Crystal; Symmetry; Case; Method; Remark; Result
calcium aluminum germanide Ca3Al2Ge2; Immm; r2SCAN-relaxed structure, a < b < c; r²SCAN + Boltzmann transport with a constant mean free path; "this method missed its lab check; a component's sign depends on the scattering that is assumed; so anisotropic that a polycrystal's value can lie far from the mean"; "ordinary weak-field Hall coefficient at 295 K (negative if electron-like) (field along a) 2.42 ×10⁻¹⁰ m³/C; ordinary weak-field Hall coefficient at 295 K (negative if electron-like) (field along b) 0.487 ×10⁻¹⁰ m³/C; ordinary weak-field Hall coefficient at 295 K (negative if electron-like) (field along c) 4.40 ×10⁻¹⁰ m³/C; ordinary weak-field Hall coefficient at 295 K (negative if electron-like) (averaged over directions) 2.43 ×10⁻¹⁰ m³/C"
aqueous cleavage of the Si-O bond of Si(CH3)3-OSiH3 (a cluster model of a low-k organosilicate) by HF with acetic acid; -; 3 extra explicit H2O, [preassociated etchant] = 1 M, direct route, no adduct; ωB97M-V/SMD//B3LYP-D4; this method missed its lab check; "Gibbs energy of the reactant complex relative to the separated reactants (25 °C) 26.6 kJ/mol; Gibbs energy of the transition state relative to the separated reactants (Si-F forms, Si-O breaks and 2 H transfers, 25 °C) 91.9 kJ/mol; Gibbs energy of the product complex relative to the separated reactants (25 °C) 12.1 kJ/mol"
a-In-Ga-O (cation ratio In:Ga = 3:1); -; "O atom (bonded to 4 In; 3.06 Å from the defect) at interstitial H (charge -1; as a hydroxyl; nearest metals In at 2.6 Å, In at 2.6 Å, In at 2.6 Å, In at 2.8 Å and In at 3.1 Å)"; LAK on r²SCAN geometries; "such values missed their lab check; a learned potential made the glass; it may ionize in a larger cell; metals trap two of the electrons, and in HSE06 such forms are almost never as stable as charge +1; includes a lasting rearrangement of the glass"; quadrupole coupling C_Q of ¹⁷O -1.72 MHz
OH- and NH-terminated β-Si3N4(0001) (6.0 OH/nm², 6.0 NH/nm²); -; "reaction O-[C4H12NSi]* + MoO2Cl2 → O-MoOCl2(O[C4H12NSi])* at a full inhibitor layer of bis(dimethylamino)dimethylsilane (bound by SiMe2(NMe2)2 + H* → SiC4H12N* + C2H7N; 2.0 per nm²), lateral cell area: 1.50 nm²"; optB88-vdW//r²SCAN+rVV10; "not checked against measurements; the slab has a lower form"; reaction energy (from the separated reactants to the adsorbed products) -0.54 eV
SiH3SiH2(a) → SiH3(a) + SiH2(a) on the molybdenum (111) surface; -; -; optB88-vdW//rev-vdW-DF2; not checked against measurements; reaction energy (each species adsorbed separately) -1.75 eV
reaction YBr3(g) → YBr2(g) + Br(g); -; -; CCSD(T)//ωB97X-D3(BJ); not checked against measurements; bond dissociation energy at 0 K 4.65 eV
gaseous Ir(EtCp)(chd); -; 10 Pa in 100 Pa of N2, chd: 1,3-cyclohexadiene; unimolecular rate theory on ωB97M(2)//PBE0-D3(BJ); "the same calculation in ωB97M-V missed its lab check on main-group rates; faster routes may be missing"; "log10 of an upper bound on the total one-step unimolecular decomposition rate in s⁻¹ (100 °C) -29.4; log10 of an upper bound on the total one-step unimolecular decomposition rate in s⁻¹ (200 °C) -19.1; log10 of an upper bound on the total one-step unimolecular decomposition rate in s⁻¹ (300 °C) -12.3; log10 of an upper bound on the total one-step unimolecular decomposition rate in s⁻¹ (400 °C) -7.6; temperature at which an upper bound on the total one-step unimolecular decomposition rate reaches 0.01 s⁻¹ 575 °C"
the gas-phase dissociation BMe3 → BMe2 + CH3; -; -; ωB97M-V//ωB97X-D3(BJ); not checked against measurements; bond dissociation energy at 0 K 4.48 eV
the gas-phase dissociative electron attachment e⁻ + SeMeBr → SeMe⁻ + Br; -; -; B2GP-PLYP-D3(BJ)//ωB97X-D3(BJ); not checked against measurements; thermochemical threshold energy at 0 K 0.48 eV
CH3CH2CH2C(ads) → CH3CH2CHC(ads) + H(ads) on TiN(100) with mixed N/Ti termination; -; -; rev-vdW-DF2; this method missed its lab check; activation barrier from the adsorbed reactant 0.94 eV
a shorted capacitor of tetragonal (P4mm) BaTiO3 (001) between RuO2-ended SrRuO3(001) electrodes; -; 17 cation planes thick, ending in BaO, cubic perovskite SrRuO3 strained to fit the film, abrupt single-domain model, with Ca in place of all the outermost cations at its top interface, polarized toward the top interface; PBEsol on r²SCAN+rVV10 geometries; "the same calculation in HSE06 missed its lab check; sensitive to spin; a band edge may be pinned at the Fermi level"; "electron barrier (interface that the polarization points away from) 0.81 eV; electron barrier (interface that the polarization points toward) 0.15 eV; hole barrier (interface that the polarization points away from) 1.00 eV; hole barrier (interface that the polarization points toward) 1.65 eV"
SiH2N(C(CH3)(NCH3))(CH3)(ad) on the ruthenium (10-15) crystal face; -; -; optB88-vdW//rev-vdW-DF2; "the same calculation in rev-vdW-DF2 missed its lab check; some starts fell apart, so it may be short-lived"; formation energy (against CH4(g), NH3(g), SiH4(g) and H2(g)) 0.13 eV
HfZrO4; Pc; C on O's site next to Mg on Hf's site, polar orthorhombic phase, Hf and Zr in alternate (001) planes, charge +2, on the O site with 2 Hf at 2.04 to 2.13 Å and 1 Zr at 2.17 Å; r2SCAN; -; "Bader charge of O (one atom 1.4 Å from the defect's centre) -1.31 e; Bader charge of O (one atom 1.6 Å from the defect's centre) -1.32 e; Bader charge of O (one atom 2.3 Å from the defect's centre) -1.41 e; Bader charge of O (one atom 2.6 Å from the defect's centre) -1.37 e; Bader charge of Hf (one atom 2.9 Å from the defect's centre) 2.58 e; Bader charge of Zr (one atom 3.1 Å from the defect's centre) 2.64 e"
(010)-oriented monoclinic HfO2 between two (001)-oriented TiN electrodes with O added at an areal density of 3.7 nm⁻²; -; "O atom (bonded to 1 Nb at 1.94 Å and 2 Hf at 2.05 to 2.24 Å; bonded to the added Nb; 4.3 Å into the monoclinic HfO2(010) from the electrode's outer plane) at Nb on Hf's site (2.9 Å into the monoclinic HfO2(010) from the electrode's outer plane) in a stack"; r²SCAN ΔSCF; "atoms' shifts narrowly missed their lab check; one small model of the interface; the shift's zero is unsure by a few tenths of an eV"; core-level O 1s binding-energy shift (relative to the mean line 3 to 5.5 Å from the metal in the monoclinic HfO2(010) without the defect) -0.31 eV
(111)-oriented SrTiO3/SrZrO3 perovskite superlattice; -; 1:3 cation layers per repeat, no external stress; r²SCAN+rVV10; not checked against measurements; energy relative to 0.25 perovskite SrTiO3 + 0.75 perovskite SrZrO3 61.3 meV per formula unit
a-SiO2 surface at a coverage of 4.1 Si-CH3 nm⁻²; -; etch step (*O)3Si(CH3) + HF(g) + HF(g) → (*O)2SiF(CH3) + *OH + HF(g) (HF breaking the Si-O back bond, with a second HF as the proton's relay), at the silicon atom originally bound to oxygen at 1.62, 1.64 and 1.67 Å and to carbon at 1.85 Å, with the 1.62 Å bond being cleaved, 1.45 nm² slab model; RPBE//r²SCAN+rVV10; "not checked against measurements; one patch of a glass that a learned potential made; one site of one small amorphous model"; "co-adsorption energy of both molecules before reaction (negative if bound) -0.42 eV; reaction energy (from the separated reactants to the separated products, at the best site found) -2.03 eV"